First-principles data

triclinic Al<sub>2</sub>Au<sub>8</sub>Mg [P-1] was studied in HSE12s, where its near-Fermi-level density of states (DOS, window half-width ≈ 0.4 eV) equals 0.202 states/eV per atom.